{"compound": "antiferrodistortive strontium titanium trioxide", "method": "GGA-PBEsol", "remark": "doubtful", "hole mass (harmonic mean over directions) [m_e]": 1.515}
{"compound": "Sr2Ca2Au", "space_group": "C2/m", "method": "r²SCAN", "density of states within about 0.4 eV of the Fermi level [states/eV per atom]": 0.993}
{"compound": "rhombohedral SnRu2Cr", "space_group": "No. 166", "system": "vanadium atom occupying a Cr lattice site, substituted fraction x = 1/8", "method": "PBEsol+DMFT", "largest lasting moment of a d shell in the paramagnet [μB]": 2.831, "largest instantaneous moment of a d shell [μB]": 3.190}
{"compound": "orthorhombic CoRu3W4", "space_group": "No. 69", "method": "PBEsol+DMFT", "computed band gap [eV]": 0.00}
{"compound": "tetragonal Cu2BaO2", "space_group": "No. 141", "system": "S atom occupying an O lattice site, substituted fraction x = 1/12", "method": "r2SCAN0", "computed widest gap near the Fermi level [eV]": 3.595, "computed gap between filled and empty levels [eV]": 3.595}
{"compound": "tetragonal AlAuNb", "space_group": "No. 107", "system": "(100) facet, 8.9 Å thick film", "method": "r²SCAN", "density of states within about 0.2 eV of the Fermi level [states/eV per atom]": 0.545}
{"compound": "AgCa2", "system": "(10-10) surface slab, ~7 Å thick, outermost Ca replaced by Mg", "method": "GGA-PBEsol", "mean distance to the nearest neighbour [Å]": 2.992, "height between the outermost atoms [Å]": 4.678, "distance from a replaced site to the nearest atom of the rest of the film [Å]": 2.864}
{"compound": "monoclinic AlScN2", "space_group": "No. 10", "method": "HSE", "computed widest gap near the Fermi level [eV]": 1.899, "computed gap between filled and empty levels [eV]": 1.899}
{"compound": "triclinic MnBi2Pd3O8", "space_group": "No. 2", "method": "HSE", "density of states within about 0.4 eV of the Fermi level [states/eV per atom]": 0.019, "largest spin moment on one atom [μB]": 2.842}
{"compound": "orthorhombic SnZnCo", "space_group": "No. 40", "system": "(010) facet, 8.1 Å thick film", "method": "r²SCAN", "density of states within about 0.2 eV of the Fermi level [states/eV per atom]": 0.485, "spin polarisation near the Fermi level [%]": -6.50, "largest spin moment on one atom [μB]": 1.774}
{"compound": "orthorhombic TiHf3N4", "space_group": "No. 65", "method": "GGA-PBEsol", "density of states within about 0.4 eV of the Fermi level [states/eV per atom]": 0.363}
{"compound": "monoclinic GaIn2P2As", "space_group": "No. 8", "system": "neutral In-site vacancy (site 1 of 4), supercell size: 36 atoms", "method": "r²SCAN", "mean outward shift of the defect site's first shell of neighbours [Å]": -0.072, "largest shift of a host atom [Å]": 0.296}
{"compound": "monoclinic CrCuBaTe3", "space_group": "No. 11", "system": "neutral Te self-interstitial, 24-atom host supercell, chemical potentials taken from the elemental phases", "method": "GGA-PBEsol", "formation energy [eV]": 0.84}
{"compound": "tetragonal Cs2TeCl4I2", "space_group": "No. 139", "system": "(101) facet, 12.5 Å thick film", "method": "r²SCAN", "ionization energy [eV]": 5.98}
{"compound": "rhombohedral Mn3Ge2", "space_group": "No. 166", "system": "(10-11) facet, 12.6 Å thick film", "method": "GGA-PBEsol", "remark": "doubtful", "work function [eV]": 4.66}
{"compound": "hexagonal CoRu3", "space_group": "No. 194", "system": "(0001) facet, 8.3 Å thick film", "method": "r²SCAN", "computed band gap [eV]": 0.00}
{"compound": "tetragonal Sc4SiPS2", "space_group": "No. 119", "method": "r²SCAN", "formation energy [eV/atom]": -1.75}
{"compound": "Pb3S2Br2", "system": "(001) surface slab, slab thickness of about 8 Å, indexed in the ordered cell, Br atoms nearest the surface replaced with Cl", "method": "GGA-PBEsol", "computed band gap [eV]": 1.64}
{"compound": "tetragonal Cd7Se5Te2", "space_group": "No. 119", "system": "neutral Cd on the Te site, supercell size: 28 atoms", "method": "vdW-DF2", "remark": "doubtful: the moment doesn't fit the electron count, so bands are partly filled on this k-mesh", "net spin moment of the cell [μB]": 0.532, "largest spin moment on one atom [μB]": 0.039}
{"compound": "tetragonal titanium(II) telluride", "space_group": "No. 129", "method": "r2SCAN+D3(BJ)-ATM", "density of states within about 0.4 eV of the Fermi level [states/eV per atom]": 0.723}
{"compound": "monoclinic YCaSrO3", "space_group": "No. 12", "method": "r²SCAN", "mean distance from Ca to its 6 nearest neighbours [Å]": 2.464, "mean distance from Sr to its 6 nearest neighbours [Å]": 2.511}
{"compound": "tetragonal NiPt2", "space_group": "No. 139", "system": "(100) facet, 6.8 Å thick film", "method": "GGA-PBEsol", "computed band gap [eV]": 0.00}
{"compound": "tetragonal AgLi2NaI4", "space_group": "No. 121", "system": "(100) facet, 9.9 Å thick film", "method": "GGA-PBEsol", "electron affinity [eV]": 3.45}
{"compound": "orthorhombic AuPdCa2", "space_group": "No. 65", "method": "HSE", "elastic constant C33 [GPa]": 80.76, "elastic constant C44 [GPa]": 24.39, "Poisson's ratio (Hill average)": 0.301, "longitudinal speed of sound in a polycrystal [km/s]": 3.461, "transverse speed of sound in a polycrystal [km/s]": 1.847, "elastic Debye temperature [K]": 215.2}
{"compound": "ThCr2Si2-type Ru2BaAs2", "system": "(101) facet, 11.8 Å thick film", "method": "MACE-MPA-0 (machine-learned potential)", "surface energy [J/m2]": 1.12}
{"compound": "tetragonal AlPd2ScSr", "space_group": "No. 119", "system": "(100) facet, 8.5 Å thick film", "method": "HSE", "computed band gap [eV]": 0.00}
{"compound": "orthorhombic IrY3", "space_group": "No. 62", "method": "optPBE-vdW", "density of states within about 0.4 eV of the Fermi level [states/eV per atom]": 1.039}
{"compound": "NaZnHgGaO4", "space_group": "I-4", "method": "r2SCAN0", "volume [Å³/atom]": 13.4}
{"compound": "monoclinic Sc6As2SeS3", "space_group": "No. 5", "method": "HSE03", "computed band gap [eV]": 0.00}
{"compound": "tetragonal NiSrSi3", "space_group": "No. 107", "method": "OFR2", "density of states within about 0.4 eV of the Fermi level [states/eV per atom]": 0.327}
{"compound": "Li2CuAs", "space_group": "P-3m1", "system": "Cd substituting for Li, 1 in 36", "method": "GGA-PBEsol", "substitution energy [eV]": 1.78}
{"compound": "MoZnInF6", "space_group": "P312", "system": "(11-20) surface, 5.5 Å film", "method": "HSE", "largest spin moment on one atom [μB]": 1.855}